Relaxed structures from a DFT study of an adatom of Al on free-standing monolayer GeS (puckered)

They can include metastable forms and reference structures, such as a clean host or a free molecule. Learned potentials proposed many of the starting structures, and made any amorphous part.

A slab (AlGe50S50, charge +2, net moment 1 μB), relaxed in rev-vdW-DF2:
101
Lattice="18.3517 0 0 0 21.881 0 0 0 19" pbc="T T F"
Ge 0.068 0.15 7.703
Ge 14.613 0.149 7.702
Ge 0.013 8.699 7.746
Ge 14.669 8.699 7.745
Ge 0.015 13.04 7.682
Ge 14.666 13.039 7.681
Ge 0.004 17.573 7.699
Ge 14.678 17.575 7.697
Ge 3.7 0.026 7.778
Ge 7.34 0.047 7.79
Ge 10.982 0.026 7.777
Ge 7.34 4.346 7.807
Ge 0.022 4.404 7.754
Ge 3.704 4.387 7.787
Ge 10.977 4.387 7.787
Ge 14.659 4.405 7.754
Ge 3.693 8.732 7.785
Ge 10.988 8.732 7.784
Ge 7.341 8.757 7.802
Ge 3.664 13.164 7.779
Ge 7.34 13.188 7.799
Ge 11.017 13.163 7.777
S 16.516 15.89 7.812
Ge 3.694 17.615 7.779
Ge 7.341 17.558 7.775
Ge 10.986 17.615 7.776
S 16.517 20.419 7.84
S 1.863 2.751 8.026
S 12.819 2.751 8.025
S 16.516 2.758 7.982
S 1.86 7.085 8.032
S 12.821 7.085 8.031
S 16.517 7.07 8.011
S 16.516 11.444 7.98
S 1.841 11.482 8.038
S 12.84 11.481 8.036
S 5.484 15.937 8.039
S 9.198 15.937 8.039
S 1.807 15.976 7.991
S 12.874 15.978 7.989
S 1.821 20.277 8.048
S 5.518 20.269 8.039
S 9.164 20.27 8.039
S 12.86 20.276 8.048
S 5.505 2.704 8.061
S 9.177 2.704 8.061
S 5.526 7.108 8.078
S 9.156 7.108 8.078
S 5.494 11.556 8.07
S 9.187 11.556 8.069
Ge 16.516 15.103 10.016
S 14.689 0.605 10.086
S 18.344 0.607 10.087
S 0.006 4.907 10.125
S 14.675 4.908 10.124
S -0.001 9.256 10.116
S 14.682 9.256 10.115
S 14.691 13.697 10.082
S 18.34 13.697 10.083
S 3.616 13.777 10.142
S 11.066 13.777 10.139
S 14.776 18.246 10.109
S 18.256 18.242 10.11
S 3.654 0.529 10.158
S 11.028 0.53 10.157
S 7.341 0.553 10.173
S 3.681 4.911 10.158
S 7.341 4.886 10.176
S 11 4.911 10.158
S 3.674 9.303 10.152
S 11.007 9.303 10.151
S 7.341 9.354 10.164
S 7.341 13.759 10.161
S 7.341 18.08 10.151
S 3.662 18.15 10.163
S 11.019 18.15 10.16
Ge 16.518 20.199 10.183
Ge 16.515 2.288 10.345
Ge 1.838 15.425 10.346
Ge 12.842 15.426 10.343
Ge 1.86 2.239 10.383
Ge 5.514 2.192 10.426
Ge 9.167 2.192 10.425
Ge 12.822 2.238 10.383
Ge 5.518 6.543 10.441
Ge 9.164 6.543 10.441
Ge 16.517 6.547 10.383
Ge 1.844 6.551 10.401
Ge 12.837 6.552 10.4
Ge 1.83 10.893 10.405
Ge 12.851 10.893 10.404
Ge 16.516 10.872 10.364
Ge 5.498 10.97 10.43
Ge 9.183 10.97 10.429
Ge 5.503 15.395 10.406
Ge 9.179 15.395 10.406
Ge 5.551 19.75 10.411
Ge 9.131 19.75 10.412
Ge 1.983 19.911 10.415
Ge 12.695 19.913 10.414
Al 16.514 17.269 11.319

A slab (AlGe50S50, charge +1), relaxed in rev-vdW-DF2:
101
Lattice="18.3517 0 0 0 21.881 0 0 0 19" pbc="T T F"
Ge 0 0.018 7.328
Ge 0 17.387 7.37
Ge 7.351 0.028 7.52
Ge 11.001 0.028 7.52
Ge 3.693 0.081 7.495
Ge 14.659 0.081 7.495
Ge 0 4.445 7.528
Ge 3.698 4.416 7.525
Ge 14.653 4.416 7.525
Ge 0 13.081 7.529
Ge 3.686 13.101 7.55
Ge 14.665 13.101 7.55
Ge 3.659 17.508 7.53
Ge 14.693 17.508 7.53
Ge 7.349 4.387 7.554
Ge 11.003 4.387 7.554
Ge 7.353 8.747 7.58
Ge 10.999 8.747 7.58
Ge 0 8.757 7.551
Ge 3.688 8.755 7.563
Ge 14.663 8.755 7.564
Ge 7.345 13.141 7.586
Ge 11.007 13.141 7.586
Ge 7.335 17.554 7.568
Ge 11.017 17.554 7.568
S 1.804 20.301 7.622
S 16.548 20.301 7.622
S 1.839 2.783 7.748
S 16.512 2.783 7.748
S 1.855 15.824 7.747
S 16.497 15.824 7.747
S 5.508 2.743 7.781
S 9.176 2.736 7.788
S 12.844 2.743 7.781
S 1.845 7.116 7.796
S 5.519 7.107 7.818
S 9.176 7.096 7.829
S 12.833 7.107 7.818
S 16.507 7.116 7.796
S 1.847 11.462 7.799
S 5.529 11.483 7.834
S 12.823 11.483 7.834
S 16.505 11.462 7.8
S 5.486 15.914 7.832
S 9.176 15.924 7.831
S 12.865 15.914 7.832
S 5.485 20.286 7.753
S 9.176 20.258 7.779
S 12.867 20.286 7.753
S 9.176 11.514 7.854
S 0 18.018 9.718
S 0 0.654 9.75
S 3.64 0.565 9.87
S 7.336 0.551 9.89
S 11.016 0.551 9.89
S 14.712 0.565 9.87
S 0 4.934 9.894
S 3.669 4.916 9.896
S 7.339 4.899 9.924
S 11.012 4.899 9.924
S 14.682 4.916 9.896
S 0 9.284 9.915
S 3.678 9.289 9.928
S 7.349 9.288 9.945
S 11.003 9.288 9.945
S 14.673 9.289 9.928
S 0 13.651 9.888
S 3.668 13.67 9.911
S 7.336 13.726 9.945
S 11.015 13.726 9.945
S 14.684 13.67 9.911
S 7.311 18.128 9.923
S 11.041 18.128 9.923
S 3.601 18.152 9.911
S 14.751 18.152 9.911
Ge 1.765 19.675 9.923
Ge 16.587 19.675 9.924
Ge 5.514 2.197 10.139
Ge 9.176 2.196 10.147
Ge 12.838 2.197 10.139
Ge 1.909 2.304 10.096
Ge 16.443 2.304 10.096
Ge 1.827 15.286 10.126
Ge 16.525 15.286 10.126
Ge 5.499 19.796 10.124
Ge 12.853 19.796 10.124
Ge 9.176 6.541 10.186
Ge 1.841 6.576 10.153
Ge 5.516 6.552 10.174
Ge 12.835 6.552 10.174
Ge 16.51 6.576 10.153
Ge 1.838 10.924 10.166
Ge 5.513 10.926 10.194
Ge 9.176 10.929 10.212
Ge 12.839 10.926 10.194
Ge 16.513 10.924 10.167
Ge 5.488 15.327 10.189
Ge 12.864 15.327 10.189
Ge 9.176 15.37 10.19
Ge 9.176 19.754 10.152
Al 0 21.052 11.672

A slab (AlGe50S50, net moment 1 μB), relaxed in rev-vdW-DF2:
101
Lattice="18.3517 0 0 0 21.881 0 0 0 19" pbc="T T F"
Al 1.69 18.938 7.348
Ge 7.289 17.428 8.842
Ge 7.329 0.003 8.859
Ge 14.678 0.009 8.885
Ge 3.717 0.142 8.901
Ge 18.276 0.164 8.92
Ge 3.67 4.418 8.919
Ge 7.347 4.395 8.903
Ge 11.004 4.38 8.899
Ge 14.656 4.402 8.917
Ge 18.336 4.421 8.928
Ge 3.668 8.765 8.931
Ge 7.344 8.775 8.917
Ge 11.008 8.771 8.911
Ge 14.673 8.75 8.918
Ge 18.345 8.752 8.933
Ge 3.663 13.114 8.929
Ge 11.015 13.13 8.901
Ge 14.698 13.124 8.907
Ge 18.349 13.095 8.92
Ge 7.319 13.174 8.934
Ge 3.529 17.503 8.901
Ge 11 17.5 8.876
Ge 14.701 17.548 8.884
Ge 10.998 21.876 8.869
Ge 0.114 17.475 9.014
S 9.168 2.738 9.125
S 12.836 2.737 9.135
S 5.501 2.757 9.141
S 9.176 7.127 9.144
S 12.835 7.115 9.144
S 9.188 11.503 9.149
S 5.509 15.751 9.093
S 9.17 15.846 9.124
S 12.873 15.895 9.119
S 16.555 15.906 9.115
S 9.158 20.235 9.088
S 12.845 20.24 9.107
S 5.454 20.267 9.082
S 16.553 20.272 9.122
S 1.827 2.775 9.151
S 16.5 2.767 9.16
S 1.833 7.112 9.165
S 5.51 7.127 9.157
S 16.506 7.106 9.161
S 1.823 11.453 9.161
S 5.508 11.489 9.155
S 12.858 11.495 9.153
S 16.51 11.463 9.167
S 1.826 15.768 9.161
S 1.802 20.402 9.254
S 7.328 0.536 11.223
S 10.995 0.525 11.231
S 14.671 0.543 11.247
S 3.593 18.092 11.236
S 7.289 18.053 11.191
S 10.996 18.056 11.23
S 14.704 18.091 11.245
S 3.67 0.597 11.257
S 18.322 0.625 11.282
S 3.678 4.938 11.279
S 7.347 4.928 11.261
S 11 4.917 11.259
S 14.656 4.928 11.276
S 18.341 4.934 11.289
S 3.675 9.299 11.29
S 7.354 9.312 11.277
S 11.019 9.292 11.274
S 14.67 9.283 11.281
S 18.339 9.281 11.295
S 3.673 13.636 11.294
S 7.359 13.65 11.305
S 11.03 13.706 11.258
S 14.691 13.695 11.259
S 18.338 13.659 11.283
S 0.052 18.09 11.326
Ge 5.483 19.713 11.438
Ge 9.139 19.684 11.444
Ge 5.532 2.214 11.501
Ge 9.169 2.173 11.478
Ge 12.821 2.176 11.487
Ge 16.459 2.241 11.523
Ge 1.827 2.253 11.51
Ge 1.834 6.576 11.524
Ge 5.524 6.578 11.512
Ge 9.186 6.577 11.5
Ge 12.814 6.581 11.503
Ge 16.487 6.571 11.52
Ge 1.83 10.926 11.52
Ge 12.844 10.939 11.511
Ge 16.5 10.921 11.527
Ge 5.521 10.951 11.514
Ge 9.189 10.964 11.5
Ge 1.843 15.253 11.543
Ge 5.52 15.305 11.458
Ge 9.181 15.326 11.492
Ge 16.518 15.327 11.483
Ge 12.857 15.351 11.479
Ge 12.831 19.709 11.468
Ge 16.515 19.749 11.484
Ge 1.831 19.697 11.652

A slab (AlGe50S50, charge -1), relaxed in r2SCAN+rVV10:
101
Lattice="17.6653 0 0 0 23.0312 0 0 0 19" pbc="T T F"
Ge 0.026 13.736 7.449
Ge 3.531 13.743 7.444
Ge 10.599 13.747 7.436
Ge 14.152 13.734 7.443
Ge 7.04 13.754 7.442
Ge 0.053 18.288 7.407
Ge 3.587 18.363 7.443
Ge 10.527 9.213 7.509
Ge 14.175 9.172 7.543
Ge 14.184 18.349 7.498
Ge 7.116 18.364 7.451
Ge 10.631 18.357 7.48
Ge 10.45 4.739 7.567
Ge 3.468 9.02 7.609
Ge 0.019 9.073 7.611
Ge 6.93 9.148 7.559
Ge 0.05 22.904 7.563
Ge 3.58 22.934 7.622
Ge 10.719 22.898 7.585
Ge 14.167 4.575 7.675
S 12.368 12.132 7.748
S 8.815 12.15 7.746
S 1.829 16.702 7.692
S 5.35 16.741 7.72
S 8.863 16.717 7.711
S 12.412 16.739 7.745
S 15.929 16.694 7.715
S 1.825 21.265 7.744
S 15.959 21.272 7.683
Ge 7.135 23.015 7.687
S 12.243 3.18 7.838
Ge 7.032 4.464 7.815
S 12.337 7.643 7.833
S 1.777 12.129 7.78
S 5.282 12.137 7.768
S 15.92 12.133 7.767
S 12.444 21.221 7.843
S 5.366 21.33 7.791
S 8.904 21.341 7.832
Ge 3.434 4.391 7.88
S 8.738 7.622 7.867
Ge 14.2 22.906 7.886
Ge 17.476 4.309 8.024
S 1.718 7.426 8.018
S 5.246 7.467 7.978
S 15.896 7.533 7.97
S 8.917 3.002 8.141
S 5.278 2.86 8.154
S 1.67 2.796 8.31
S 15.589 2.853 8.477
S 0.035 14.445 9.738
S 7.076 14.449 9.733
S 10.615 14.444 9.729
S 14.153 14.428 9.736
S 3.56 14.463 9.732
S 0.098 18.895 9.72
S 3.596 19.001 9.739
S 7.021 9.921 9.832
S 10.563 9.924 9.799
S 14.125 9.919 9.823
S 10.627 18.935 9.78
S 7.127 19.011 9.752
S 14.215 18.965 9.834
S 0.023 0.347 9.908
S 10.863 0.467 9.875
S 14.006 5.437 9.946
S 10.542 5.511 9.868
S 3.51 9.877 9.857
S 17.664 9.898 9.868
Ge 16.036 20.458 9.92
S 3.588 0.388 9.971
S 7.167 0.48 9.974
Ge 12.39 16.042 10.036
Ge 15.929 16.039 10.021
Ge 1.8 16.069 10.007
Ge 5.326 16.076 10.02
Ge 8.847 16.065 10.011
Ge 1.82 20.606 10.044
Ge 12.051 2.58 10.093
S 3.49 5.21 10.131
S 7.053 5.293 10.063
Ge 1.768 11.504 10.104
Ge 5.255 11.517 10.09
Ge 8.795 11.533 10.066
Ge 12.349 11.525 10.066
Ge 15.904 11.519 10.09
Ge 5.368 20.636 10.075
Ge 8.902 20.606 10.103
Ge 12.386 20.591 10.139
S 17.574 5.257 10.206
Ge 8.745 7.023 10.199
Ge 12.295 7.1 10.168
Ge 5.25 6.851 10.313
Ge 15.835 6.939 10.306
S 14.32 23 10.289
Ge 5.4 1.957 10.395
Ge 9.383 2.285 10.411
Ge 1.724 6.835 10.355
Ge 1.741 1.848 10.519
Ge 14.627 2.294 10.682
Al 16.252 22.465 11.593

A slab (AlGe50S50, charge -1), relaxed in rev-vdW-DF2:
101
Lattice="18.3517 0 0 0 21.881 0 0 0 19" pbc="T T F"
Ge 3.679 13.114 7.346
Ge 7.311 13.107 7.338
Ge 7.246 8.715 7.435
Ge 10.955 8.789 7.415
Ge 0.036 13.13 7.38
Ge 11.005 13.115 7.357
Ge 14.704 13.128 7.382
Ge 0.062 17.472 7.432
Ge 3.723 17.485 7.381
Ge 7.381 17.488 7.389
Ge 11.03 17.497 7.439
Ge 3.625 8.627 7.474
Ge 0.023 8.694 7.491
Ge 14.707 8.77 7.46
Ge 14.718 17.524 7.517
Ge 3.686 0.005 7.608
Ge 7.404 0.038 7.596
Ge 7.343 4.317 7.643
Ge 14.695 4.36 7.614
Ge 10.97 4.455 7.595
S 5.494 11.447 7.579
S 1.847 11.476 7.614
S 9.161 11.473 7.57
S 12.854 11.476 7.596
S 16.541 11.487 7.618
S 1.907 15.806 7.565
S 5.564 15.833 7.57
S 9.191 15.822 7.58
S 16.545 15.84 7.619
S 12.869 15.855 7.633
Ge 18.343 21.794 7.577
Ge 11.119 21.877 7.643
Ge 3.57 4.265 7.713
S 9.117 7.135 7.7
S 12.82 7.185 7.699
S 16.573 20.092 7.721
S 1.888 20.18 7.703
S 5.559 20.273 7.733
S 1.794 7.004 7.819
S 5.46 7.017 7.775
S 16.526 7.116 7.802
S 12.882 20.129 7.803
S 9.238 20.266 7.763
Ge 14.766 21.764 7.754
S 5.486 2.688 7.911
S 9.223 2.736 7.916
Ge 18.185 4.199 7.868
S 12.816 2.867 7.979
S 1.734 2.623 8.068
S 16.298 2.663 8.315
S 7.343 13.636 9.691
S 11.008 13.643 9.712
S 0.044 13.67 9.731
S 3.713 13.658 9.693
S 14.697 13.658 9.736
S 3.747 17.963 9.739
S 3.659 9.32 9.787
S 7.305 9.343 9.764
S 0.015 9.359 9.814
S 10.977 9.374 9.758
S 14.682 9.376 9.797
S 0.128 17.85 9.8
S 10.992 17.92 9.802
S 7.384 17.982 9.756
S 10.971 5.12 9.923
S 14.6 5.166 9.923
Ge 9.131 11.002 9.942
Ge 1.884 15.318 9.936
Ge 5.532 15.296 9.93
Ge 9.174 15.288 9.934
S 14.715 17.917 9.906
S 0.078 0.226 9.969
S 3.708 0.431 9.999
S 7.403 0.49 9.969
S 11.141 0.49 9.992
S 3.636 4.897 10.032
S 7.336 4.954 9.967
Ge 1.858 10.987 9.986
Ge 5.478 10.98 9.952
Ge 12.829 11.013 9.964
Ge 16.535 11.011 9.987
Ge 12.849 15.289 9.977
Ge 16.554 15.303 9.968
S 18.293 4.975 10.133
Ge 9.108 6.701 10.083
Ge 12.773 6.807 10.081
Ge 16.621 19.491 10.089
Ge 1.879 19.601 10.061
Ge 5.552 19.602 10.055
Ge 9.22 19.61 10.085
Ge 5.539 2.09 10.247
Ge 1.809 6.571 10.207
Ge 5.477 6.553 10.155
Ge 16.497 6.703 10.187
Ge 12.853 19.586 10.152
S 14.778 21.795 10.168
Ge 9.313 2.092 10.26
Ge 12.732 2.58 10.337
Ge 1.762 1.941 10.38
Ge 15.404 2.256 10.567
Al 16.686 0.023 11.662
